Q: What does WC give for Ti₂RuZn (P4/mmm)?
A: The density of states within about 0.4 eV of the Fermi level is 0.578 states/eV per atom.

Task: estimate the r²SCAN+rVV10 result for Ir₅Sn₇ (I4mm).
Answer: density of states within about 0.4 eV of the Fermi level 0.348 states/eV per atom

Q: What does r²SCAN+SOC give for a Ge(As) center (site 2 of 2) in Cs₂Mo₃As₃ (P6̄m2) (substituted fraction x = 1/12)?
A: The density of states within about 0.4 eV of the Fermi level is 0.503 states/eV per atom.

Q: What does SOGGA give for Al substituting for Ge (4-fold site) in Sr2AgGa4Ge3 (C222) (1 in 9)?
A: The density of states within about 0.4 eV of the Fermi level is 0.303 states/eV per atom.